According to HSE06, Sn substituting for Nb in Nb2O5 (P-1) (1 in 8) has a lattice constant a of 3.829 Å, a b-axis lattice constant of 4.005 Å, a c lattice constant of 6.699 Å, an average of the 6 shortest interatomic distances from the doping site of 2.037 Å and a ΔV_atom/V_atom of 1.182 %.